PbSrHf2O6 in Fm-3m by SevenNet-0 (machine-learned potential) -> shear modulus (Hill average) 88.77 GPa, Young's modulus (Hill average) 226.2 GPa, elastic constant C11 324.1 GPa, elastic constant C12 88.33 GPa, elastic constant C44 73.32 GPa, Poisson's ratio (Hill average) 0.274